Calculations on the reaction Si2H6* → SiH3SiH2* + H* on Si-terminated TaSi2(10-12) precovered with 9.2 Cl per nm² (1.53 nm² cell) with RPBE//rev-vdW-DF2 (remark: the surface itself rearranges; the layer rearranges into a higher form than its reference, and a lower one may exist; the layer has a lower arrangement that the search missed; counts from the reactant's rearranged layer; the top may be too high, as its layer is in a higher form than the reactant's; may include a further rebuilding of the surface; the layer is metastable; no saddle was found on the path) yield an energy of the proposed path's top above the separately adsorbed products of 1.02 eV.